Simulation summary

r2SCAN run on orthorhombic Mg3YLu2Ir2Au [Amm2, No. 38] finished: density of states N(E) averaged over approximately E_F ± 0.4 eV = 0.543 states/eV per atom, mixing energy relative to Mg3Y3Ir2Au and Mg3Lu3Ir2Au in the P-62m structure = 0.691 meV/atom
HSE06 run on AlSb [P63/mmc] finished: density of states N(E) averaged over approximately E_F ± 0.4 eV = 0.296 states/eV per atom
r2SCAN run on rhombohedral Ti5Al2C3 [R-3m, No. 166], substitutional Ga on the Al site, substitution level 1/8 finished: density of states N(E) averaged over approximately E_F ± 0.4 eV = 0.326 states/eV per atom
r2SCAN run on hexagonal YNi4B [P6/mmm, No. 191] finished: density of states N(E) averaged over approximately E_F ± 0.4 eV = 0.558 states/eV per atom
HSE06 run on tetragonal La2Ir4AsP3 [P-4m2, No. 115], substitutional Ga on the As site, substitution level 1/4 finished: density of states N(E) averaged over approximately E_F ± 0.4 eV = 0.328 states/eV per atom
HSE06 run on cubic Ta2WMo [Fm-3m, No. 225], neutral W-on-Mo antisite defect, cell size N_atoms = 32 finished: density of states N(E) averaged over approximately E_F ± 0.4 eV = 0.651 states/eV per atom
rVV10 run on triclinic Hf2VS3Se3 [P1, No. 1], neutral vacant Se site (site 2 of 3), cell size N_atoms = 36 finished: density of states N(E) averaged over approximately E_F ± 0.4 eV = 0.314 states/eV per atom, spin polarization ratio near the Fermi energy = 79.21 %, cell spin magnetic moment = 6 μB, maximum spin magnetic moment on a single atom = 1.574 μB
OFR2 run on Hf3Te2 [I4/mmm], Bi substituting for Hf (13-fold site), 1 in 15 finished: density of states N(E) averaged over approximately E_F ± 0.4 eV = 0.539 states/eV per atom
PBEsol run on rhombohedral CoNi2Al4 [R-3m, No. 166], substitutional Au on the Ni site, substitution level 1/8 finished: density of states N(E) averaged over approximately E_F ± 0.4 eV = 0.308 states/eV per atom
HISS run on monoclinic YCo4Ni8 [C2/m, No. 12] finished: density of states N(E) averaged over approximately E_F ± 0.4 eV = 0.187 states/eV per atom, spin polarization ratio near the Fermi energy = 14.92 %, maximum spin magnetic moment on a single atom = 2.165 μB
LDA run on orthorhombic Rh5PtAl6 [Cmmm, No. 65], neutral vacant Al site (next to 6 Al, 1 Pt and 7 Rh), cell size N_atoms = 36 finished: density of states N(E) averaged over approximately E_F ± 0.4 eV = 0.282 states/eV per atom
HSE06 run on YGeBi [Cmcm], neutral Y-on-Bi antisite, 30-atom cell finished: density of states N(E) averaged over approximately E_F ± 0.4 eV = 0.342 states/eV per atom
PBEsol run on monoclinic Co8C3N [C2/m, No. 12] finished: density of states N(E) averaged over approximately E_F ± 0.4 eV = 0.978 states/eV per atom, mixing energy relative to Co2N and Co2C in the Pnnm structure = -6.345 meV/atom
PBEsol run on orthorhombic Ta5Al3 [Cmmm, No. 65], substitutional In on the Al site (next to 4 Al and 8 Ta), substitution level 1/12 finished: density of states N(E) averaged over approximately E_F ± 0.4 eV = 0.599 states/eV per atom
BEEF-vdW run on tetragonal GaSn2Bi [I-42d, No. 122] finished: density of states N(E) averaged over approximately E_F ± 0.4 eV = 0.200 states/eV per atom
PBEsol run on merenskyite (PdTe2), substitutional Hf on the Pd site, substitution level 1/9 finished: density of states N(E) averaged over approximately E_F ± 0.4 eV = 0.457 states/eV per atom
HSE06 run on orthorhombic Pd4Ni2Ge2Si [Amm2, No. 38], neutral Pd-on-Si antisite defect, cell size N_atoms = 36 finished: density of states N(E) averaged over approximately E_F ± 0.4 eV = 0.292 states/eV per atom
HSE06 run on monoclinic Ca2Pt2Sn [C2/m, No. 12], substitutional Ge on the Sn site, substitution level 1/6 finished: density of states N(E) averaged over approximately E_F ± 0.4 eV = 0.341 states/eV per atom
PBEsol run on monoclinic Mg3Hf2TaN6 [C2/m, No. 12] finished: density of states N(E) averaged over approximately E_F ± 0.4 eV = 0.162 states/eV per atom
HSEsol run on hexagonal Ti2W2AlC3 [P-6m2, No. 187] finished: density of states N(E) averaged over approximately E_F ± 0.4 eV = 0.404 states/eV per atom
vdW-DF3-opt2 run on Mo2GaC [R3m], N substituting for C, 1 in 7 finished: density of states N(E) averaged over approximately E_F ± 0.4 eV = 0.608 states/eV per atom
r2SCAN run on TaIr [Pmma] finished: density of states N(E) averaged over approximately E_F ± 0.4 eV = 0.734 states/eV per atom
PBEsol run on tetragonal La2AuSb4 [P-4m2, No. 115], neutral Sb-on-Au antisite defect, cell size N_atoms = 28 finished: density of states N(E) averaged over approximately E_F ± 0.4 eV = 0.421 states/eV per atom
BEEF-vdW run on rhombohedral Sc4NiCu2Ga [R-3m, No. 166], neutral Ni-on-Ga antisite defect, cell size N_atoms = 32 finished: density of states N(E) averaged over approximately E_F ± 0.4 eV = 0.762 states/eV per atom
r2SCAN run on V15Co [Cmmm], neutral V vacancy (site 2 of 7), 32-atom cell finished: density of states N(E) averaged over approximately E_F ± 0.4 eV = 1.422 states/eV per atom
PBEsol run on tetragonal Sc3Pt2Au [P4/mmm, No. 123], substitutional Cu on the Pt site, substitution level 1/8 finished: density of states N(E) averaged over approximately E_F ± 0.4 eV = 0.682 states/eV per atom
SCAN run on tetragonal BaIr2B2 [I4/mmm, No. 139], substitutional Cl on the B site, substitution level 1/10 finished: density of states N(E) averaged over approximately E_F ± 0.4 eV = 0.268 states/eV per atom
PBEsol run on La2Au3Zn4Ga [P-4m2], In substituting for Zn (site 1 of 3), 1 in 16 finished: density of states N(E) averaged over approximately E_F ± 0.4 eV = 0.611 states/eV per atom
PBEsol run on rhombohedral SnGe11 [R3, No. 146], substitutional Sb on the Sn site, substitution level 1/4 finished: density of states N(E) averaged over approximately E_F ± 0.4 eV = 0.169 states/eV per atom
r2SCAN run on monoclinic Nb2CrFe2Ru [C2/m, No. 12] (remark: doubtful) finished: density of states N(E) averaged over approximately E_F ± 0.4 eV = 1.062 states/eV per atom, spin polarization ratio near the Fermi energy = -15.31 %, maximum spin magnetic moment on a single atom = 2.012 μB
PBEsol run on tetragonal Ti5Te4 [I4/m, No. 87], substitutional Hf on the Ti site (7-fold site), substitution level 1/15 finished: density of states N(E) averaged over approximately E_F ± 0.4 eV = 0.814 states/eV per atom
LDA+SOC run on AuCu3-type PuAl3, neutral vacant Pu site, cell size N_atoms = 32 (remark: not the ground state) finished: density of states N(E) averaged over approximately E_F ± 0.4 eV = 1.344 states/eV per atom, cell spin magnetic moment = 31.95 μB, maximum spin magnetic moment on a single atom = 4.343 μB, max. abs. orbital moment on a single atom = 2.579 μB